According to DFT (r2SCAN), CuGaAl4 (space group C2/m, No. 12) has an Al 3p orbital occupancy per atom of 2.1 and an occupied Al 3p band center relative to the Fermi level of -4.66 eV.
At the r2SCAN+U level, AgMnVCl6 (space group P-31c, No. 163) shows a Cl 3p orbital occupancy per atom of 5.5 and an occupied Cl 3p band centre relative to the VBM of -3.06 eV.
At the DFT (r2SCAN) level, ScNi9Sb2 (space group P4/mmm, No. 123) shows a Sb 5p orbital occupancy per atom of 3.5 and an occupied Sb 5p band center relative to the Fermi level of -5.52 eV.
At the r2SCAN+U level, K2MnSn3O8 (space group R3m, No. 160) shows a Sn 5p orbital occupancy per atom of 0.9, an occupied Sn 5p band centre relative to the VBM of -4.96 eV, an O 2p orbital occupancy per atom of 5.1 and an occupied O 2p band centre relative to the VBM of -3.51 eV.
At the DFT (r2SCAN) level, LiEu2IrO6 (space group P21/c, No. 14) shows an O 2p orbital occupancy per atom of 4.8 and an occupied O 2p band center relative to the Fermi level of -3.53 eV.
According to r2SCAN+U, CoTiNbO6 (space group P42nm, No. 102) has an O 2p orbital occupancy per atom of 4.9 and an occupied O 2p band centre relative to the VBM of -3.00 eV.
According to DFT (r2SCAN), Ca2MgNi3Ge4 (space group P-4m2, No. 115) has a Ni 3d orbital occupancy per atom of 8.9, an occupied Ni 3d band center relative to the Fermi level of -1.95 eV, a Ge 4s orbital occupancy per atom of 1.6, an occupied Ge 4s band center relative to the Fermi level of -8.72 eV, a Ge 4p orbital occupancy per atom of 3.4 and an occupied Ge 4p band center relative to the Fermi level of -2.88 eV.
According to r2SCAN+rVV10, BaCu2P2Se6 (space group P-1, No. 2) has a Ba 5p orbital occupancy per atom of 6.0, an occupied Ba 5p band centre relative to the VBM of -13.24 eV, a Cu 3d orbital occupancy per atom of 9.8, an occupied Cu 3d band centre relative to the VBM of -1.87 eV, a P 3p orbital occupancy per atom of 3.0 and a Se 4p orbital occupancy per atom of 4.6.
At the DFT (r2SCAN) level, Ga4NbO8 (space group C2/m, No. 12) shows a Ga 4s orbital occupancy per atom of 0.5, an occupied Ga 4s band centre relative to the VBM of -9.22 eV, a Ga 4p orbital occupancy per atom of 0.7, an occupied Ga 4p band centre relative to the VBM of -7.05 eV, a Nb 4d orbital occupancy per atom of 2.8 and an occupied Nb 4d band centre relative to the VBM of -5.22 eV.
According to DFT (r2SCAN), Y5Ru4Pd (space group P4/mmm, No. 123) has an Y 4d orbital occupancy per atom of 2.0, an occupied Y 4d band center relative to the Fermi level of -1.88 eV, a Ru 4d orbital occupancy per atom of 7.5, an occupied Ru 4d band center relative to the Fermi level of -1.47 eV, a Pd 4d orbital occupancy per atom of 9.3 and an occupied Pd 4d band center relative to the Fermi level of -3.25 eV.
At the DFT (r2SCAN) level, Ti2Nb2Ni2C (space group I-4m2, No. 119) shows a C 2p orbital occupancy per atom of 3.3 and an occupied C 2p band center relative to the Fermi level of -3.91 eV.
According to r2SCAN+rVV10, Y6RhTe5 (space group C2/m, No. 12) has a Te 5p orbital occupancy per atom of 4.6 and an occupied Te 5p band center relative to the Fermi level of -4.00 eV.
At the r2SCAN+rVV10 level, Ca2AgSb2 (space group C2/m, No. 12) shows an Ag 4d orbital occupancy per atom of 9.9, an occupied Ag 4d band center relative to the Fermi level of -5.37 eV, a Sb 5s orbital occupancy per atom of 1.8, an occupied Sb 5s band center relative to the Fermi level of -9.65 eV, a Sb 5p orbital occupancy per atom of 4.5 and an occupied Sb 5p band center relative to the Fermi level of -2.75 eV.
According to DFT (r2SCAN), Na3Zn2AuO6 (space group C2/m) has a Zn 3d orbital occupancy per atom of 9.9, an occupied Zn 3d band centre relative to the VBM of -4.18 eV, an Au 5d orbital occupancy per atom of 8.2, an occupied Au 5d band centre relative to the VBM of -5.53 eV, an O 2p orbital occupancy per atom of 5.1 and an occupied O 2p band centre relative to the VBM of -2.40 eV.
At the r2SCAN+rVV10 level, RbGdSiSe4 (space group P21, No. 4) shows a Rb 4p orbital occupancy per atom of 6.0, an occupied Rb 4p band centre relative to the VBM of -10.36 eV, a Gd 5d orbital occupancy per atom of 1.7, a Gd 4f orbital occupancy per atom of 7.1, an occupied Gd 4f band centre relative to the VBM of -4.59 eV and a Si 3p orbital occupancy per atom of 2.3.
According to r2SCAN+U, CuPdGaO4 (space group Imma, No. 74) has a Ga 4p orbital occupancy per atom of 0.7, an occupied Ga 4p band centre relative to the VBM of -5.21 eV, an O 2p orbital occupancy per atom of 4.9 and an occupied O 2p band centre relative to the VBM of -4.35 eV.
At the r2SCAN+rVV10 level, CsMgScS3 (space group Cmcm, No. 63) shows a Cs 5p orbital occupancy per atom of 6.0, an occupied Cs 5p band centre relative to the VBM of -7.49 eV, a Sc 3d orbital occupancy per atom of 1.6, a S 3p orbital occupancy per atom of 5.1 and an occupied S 3p band centre relative to the VBM of -1.60 eV.
At the r2SCAN+U level, Ti2VO6 (space group Pnnm) shows a Ti 3d orbital occupancy per atom of 1.9, an occupied Ti 3d band centre relative to the VBM of -4.49 eV, a V 3d orbital occupancy per atom of 2.9, an occupied V 3d band centre relative to the VBM of -3.69 eV, an O 2p orbital occupancy per atom of 4.9 and an occupied O 2p band centre relative to the VBM of -3.74 eV.
According to DFT (r2SCAN), CuCo4FeSe8 (space group F-43m, No. 216) has a Se 4p orbital occupancy per atom of 4.5 and an occupied Se 4p band centre relative to the VBM of -3.66 eV.
At the r2SCAN+rVV10 level, BaGa2Se4 (space group Cccm) shows a Ba 5p orbital occupancy per atom of 6.0, an occupied Ba 5p band centre relative to the VBM of -12.13 eV, a Ga 4s orbital occupancy per atom of 1.0, an occupied Ga 4s band centre relative to the VBM of -6.51 eV, a Ga 4p orbital occupancy per atom of 1.7 and a Se 4p orbital occupancy per atom of 4.7.
At the DFT (r2SCAN) level, Na2MnNp2S6 (space group C2/m, No. 12) shows a Mn 3d orbital occupancy per atom of 5.3, an occupied Mn 3d band centre relative to the VBM of -2.67 eV, a Np 6d orbital occupancy per atom of 2.3, a Np 5f orbital occupancy per atom of 3.9, an occupied Np 5f band centre relative to the VBM of -0.97 eV and a S 3p orbital occupancy per atom of 4.7.
According to DFT (r2SCAN), SrLaIn (space group P63/mmc, No. 194) has a La 5d orbital occupancy per atom of 2.4, an occupied La 5d band center relative to the Fermi level of -1.33 eV, a La 4f orbital occupancy per atom of 0.1, an occupied La 4f band center relative to the Fermi level of -0.81 eV, an In 5s orbital occupancy per atom of 1.3 and an occupied In 5s band center relative to the Fermi level of -5.16 eV.
At the r2SCAN+U level, Rb2TlUCl8 (space group P2/m, No. 10) shows a U 5f orbital occupancy per atom of 2.6, an occupied U 5f band centre relative to the VBM of -2.67 eV, a Cl 3p orbital occupancy per atom of 5.4 and an occupied Cl 3p band centre relative to the VBM of -2.75 eV.
According to DFT (r2SCAN), Hf6NbBi2 (space group P-62m, No. 189) has a Bi 6p orbital occupancy per atom of 3.6 and an occupied Bi 6p band center relative to the Fermi level of -3.81 eV.